| Formula | Space group | System | Method | Remark | Result |
|---|---|---|---|---|---|
| added oxygen atom in amorphous Ta<sub>4</sub>N | - | one simulation box, energy maximum along the lowest-barrier percolating route, surrounded by Ta at 1.99, 2.00 and 2.09 Å, before zero-point correction | PBEsol on rescaled r2SCAN geometries | not checked against measurements; for H in metallic glasses such barriers are mostly above the measured ones; a learned potential made the glass | permeation activation energy (per atom, referenced to gas-phase triplet O<sub>2</sub>) -1.85 eV; diffusion activation energy 2.26 eV |
| the gas-phase dissociative ionization e⁻ + CrOF2 → CrF2⁺ + O + 2 e⁻ | - | - | CCSD(T)//ωB97X-D3(BJ) | not checked against measurements; some of this molecule's thresholds have a large triples correction | thermochemical reaction threshold ΔE(0 K) 14.98 eV |
| gaseous Ta(OEt)5 | - | - | PBE0-D3(BJ) | - | shortest Ta–O bond distance between the central atom and a ligand 1.892 Å; d<sub>max</sub>(Ta-O), center to ligand 1.912 Å; intrinsic atomic orbital (IAO) charge of the central Ta atom 1.83 e; net Bader charge on the Ta center 3.01 e |
| intermediate of the gas-phase reaction HN(CH3)2 + Si(OH)(OSiH3)3 → H2O + Si(OSiH3)3(N(CH3)2) | - | singlet, whose only reacting bonds are the old H-N and the new Si-N; second reactant: a molecular model of a lone silanol; surface modeled: silica | PBE0-D3(BJ)//ωB97X-D3(BJ) | not checked against measurements | enthalpy minus the summed enthalpies of the isolated reactants, all at 298 K 78.4 kJ/mol |
| Be–Mg pair (neutral atoms, isolated) | - | lowest state found, classical two-body scattering using the repulsive portion of V(R), COM collision energy | scalar-relativistic ωB97M-V | not checked against measurements | MTCS at 100 eV 1.47 Å²; MTCS at 300 eV 0.702 Å²; MTCS at 1000 eV 0.245 Å²; MTCS at 3000 eV 0.0764 Å² |
| alpha-quartz silicon(IV) oxide | P3<sub>2</sub>21 | N<sub>O</sub>-Ga<sub>Si</sub> pair, charge -1, spin 1/2, about C1 symmetry, nucleus: Si with 3 O at 1.62 to 1.63 Å and 1 N at 1.69 Å, 1.69 Å from the atom with the most spin | HSE06 hybrid DFT | - | spin-up minus spin-down electron count in the atom's Voronoi cell 0.019 electrons; PAW-sphere s spin population of the atom -0.005 electrons; local p-channel spin population (PAW-sphere projection) -0.004 electrons; d contribution to the site's PAW-sphere spin magnetisation 0.012 electrons |
| tetragonal (P42/nmc) HfO2 with Y on 12.5% of the cation sites and compensating vacancies on 3.12% of the O sites | - | stress-free, one quasi-random Hf28Y4O62 cell | r2SCAN+rVV10 | the tetragonal cell is distorted, and is tetragonal only on average; the cell is held, and may deform if free | effective polar vibrational mode frequency 227 cm-1 |
| Ga<sub>2</sub>O<sub>3</sub> in the amorphous phase | - | O atom (bonded to 3 Ga; 1.52 Å from the defect) at interstitial H (charge +1; as a hydroxyl; nearest metals Ga at 2.2 Å, Ga at 2.3 Å, Ga at 2.6 Å, Ga at 2.9 Å and Ga at 2.9 Å) | r2SCAN meta-GGA | such values missed their lab check; a learned potential made the glass; includes a lasting rearrangement of the glass | oxygen-17 quadrupolar coupling C_Q 4.64 MHz; electric-field-gradient (EFG) asymmetry η 0.38 |
| gas-phase dissociation CuCl(PMe3) → CuCl + PMe3 | - | - | B2GP-PLYP-D3(BJ)//ωB97X-D3(BJ) | not checked against measurements | bond cleavage energy at 0 K 2.45 eV |
| gaseous P4 | - | name: tetraphosphorus | ωB97X-D3(BJ) | - | E<sub>ZPE</sub> 0.189 eV |
| interstitial Ir in a-SiN:H with 20 at.% H | - | charge state +1, E<sub>F</sub> at midgap, averaged over the lowest-energy site of each cell | r2SCAN+rVV10 on r2SCAN geometries | not checked against measurements; the glass is a bond-switching model; the glass settled further in some cells | solution energy relative to bulk Ir 1.99 eV; solution energy relative to a free Ir atom -5.59 eV |
| bare θ-TaN(0001), ending in Ta | - | etch step Cl2(g) → 2 Cl (each on 3 Ta) (Cl2 breaking its Cl-Cl bond), 0.89 nm² supercell | RPBE//r2SCAN+rVV10 | not checked against measurements; its electronic state is in doubt; the surface is metastable, as it has a lower form | ΔE<sub>rxn</sub> (separated reactants → product) -5.92 eV |
| beta-Si3N4 | P63/m | Hf on Si's site next to Mg on Si's site, charge -2, C1 but nearly Cs symmetry, local vibrational mode: the highest of 4, mostly of atoms other than the defect's Mg | RPBE at r2SCAN's lattice | - | harmonic vibrational frequency 1213 cm-1 |
| underdense amorphous InGaZnO<sub>4</sub> of density 5.53 g/cm³ | - | O atom (of a hydroxyl; neighbours Zn at 2.09 Å (which has 4 O), In at 2.11 Å (5 O), In at 2.27 Å (5 O); H at 0.970 Å; 0.97 Å from the defect) at an O vacancy holding two H (charge +2; as one H on metal and a hydroxyl; the missing O was bonded to 1 In, 1 Ga and 1 Zn; nearest metals Zn at 1.9 Å, In at 2.1 Å, Ga at 2.7 Å, Zn at 3.4 Å and Zn at 3.4 Å) | LAK ΔSCF on r2SCAN geometries | a learned potential made the glass; without the cell's charged background, about 0.2 eV higher per unit of positive charge | O 1s core-level shift (CLS) from the mean O binding energy in the pristine film 2.08 eV |
| wurtzite GaN with Sc on 25% of the cation sites, with the dopants filling adjacent basal planes in turn | - | stress-free, Ga36Sc12N48 cell, uniform polarization reversal through the layered hexagonal structure | r2SCAN meta-GGA | - | switched charge density along c divided by two (P<sub>s</sub>) 123.6 μC cm⁻² |
| clean strained Si(001)-(2×1), ε<sub>∥</sub> = −3.0% | - | reaction As (adatom) + Si (top layer) → As (top layer) + Si (adatom) (an adatom's exchange into the top layer), 2.22 nm² supercell | r2SCAN+rVV10 | not checked against measurements; a bare dimer is flat rather than buckled in some state | activation energy 1.13 eV; activation energy of the reverse reaction 1.10 eV; E<sub>a</sub>,overall (largest energy increase from any state to a later one) 1.13 eV |
| gaseous Ta(allyl)Cl4 | - | name: (allyl)tetrachlorotantalum | r2SCAN-D4//ωB97X-D3(BJ) | not checked against measurements | vertical IP 9.07 eV; ionization energy (adiabatic, cation rearranged) 8.10 eV; EA_vert 1.92 eV; adiabatic EA 2.35 eV; vertical electron detachment energy of the anion 2.68 eV |
| NH<sub>2</sub>/NH<sub>3</sub>-terminated AlN(0001), with NH<sub>2</sub> on 3/4 and NH<sub>3</sub> on 1/4 of the topmost Al atoms | - | bis(ethylbenzene)molybdenum adsorbed, at a gas pressure of 10 Pa, in a 1.00 nm² simulation cell | transition-state theory on HSE06-D3(BJ)//r2SCAN+rVV10 | not checked against measurements; a structure isn't fully relaxed; the polar slab has an unscreened field | log10(equilibrium coverage) of the molecularly adsorbed species at 250 °C, as a fraction of sites and with reactions neglected -5.4 |
| elemental ruthenium | P6<sub>3</sub>/mmc | freestanding 0.64-nm-thick (0001)-oriented thin film, 3 atomic planes, ordered array of 7.9 N adatoms per nm² on the upper surface | RPBE on rescaled r2SCAN geometries | - | DOS(E<sub>F</sub>) normalised by the number of atoms in the conductor 1.28 states/(eV atom) |
| amorphous TiO<sub>2</sub> film surface with an areal OH density of 4.1/nm² | - | reaction [C2H3O2]* + MoCl5 → Cl* + [C2H3O2]MoCl4* at a full inhibitor layer of acetic acid (bound by AcOH + OH* → C2H3O2* + H2O; 4.1 per nm²), less one molecule per cell,, surface cell area 1.46 nm² | optB88-vdW//r2SCAN+rVV10 | not checked against measurements; one patch of a glass that a learned potential made; other bonds change too | reaction energy with the products still adsorbed, referenced to the separated reactants -0.81 eV |
| isolated Ir adatom on Ir(111) with 0.25 ML of Bi substituted into the surface layer | - | - | r2SCAN+rVV10 | this method missed its lab check on metal adatoms; the added element's arrangement is assumed; one such structure, met by chance | adsorption energy from the free atom, once it has entered or rearranged the surface -8.826 eV |
| rock-salt MgO with 2 Be for Mg in 16 formula units | - | one quasi-random cell, (001) film at 0% biaxial strain, space group Cm, pseudocubic axes a ≤ b, single domain at 0 K and fixed strain | DFT-LDA | not checked against measurements; r2SCAN+rVV10 misses the rise in permittivity seen in real (Be,Mg)O films | out-of-plane differential permittivity averaged over fields from −1 to +1 MV/cm 9.58; field-induced polarization perpendicular to the film at 1 MV/cm 0.76 μC cm⁻²; out-of-plane W<sub>st</sub> at 1 MV/cm 0.38 J/cm³ |
| a-InGaZnO (In:Ga:Zn = 1:1:2) with one O atom replaced by F | - | parent site O, CN = 4: Zn 1.97 Å, In 2.12 Å, In 2.17 Å, In 2.30 Å, Fermi level: CBM, references: ½F<sub>2</sub>, ½O<sub>2</sub> | HISS | a learned potential made the glass; not checked against measurements; one site in one model | defect formation energy, q = +1 -0.14 eV |
| bixbyite diindium trioxide | - | Mn<sub>In</sub> defect, charge 0, spin 2, on the In site with 6 O at a mean 2.19 Å, about C2 symmetry, nucleus: In with 6 O at 2.14 to 2.20 Å, 3.39 Å from the atom with the most spin, mean of 2 alike | HSE06 hybrid DFT | the isotropic part lacks core polarization | indium-115 isotropic HFC constant 9.37 MHz; b(¹¹⁵In) (A∥ = a + 2b) 0.51 MHz |